First-principles data

According to SevenNet-l3i5+D3(BJ) (machine-learned potential), Mg2Zn6S6SeTe (Cm) has a volume of 21.6 Å³/atom. According to PBE, Pb2TeS (R-3m) has a volume of 31.0 Å³/atom.